Within r2SCAN, a substitutional Li impurity at the vanadium site in V₂AlC (vanadium aluminum carbide) in No. 194 is found to have a magnetic moment on the Li atom of 0 μB, a relaxation volume of 1.6 Å3 and a shortest Li-C interatomic distance of 2.06 Å.